DFT results

Crystal, Case, Method, Mn 3d share of the extra electron's orbital in the relaxed anion [%], C 2p share of the extra electron's orbital in the relaxed anion [%], Root-mean-square radius of the extra electron's orbital in the relaxed anion [Å]
gaseous Mn(EtCp)2, name: bis(ethylcyclopentadienyl)manganese, ωB97M-V//ωB97X-D3(BJ), 78, 20, 1.4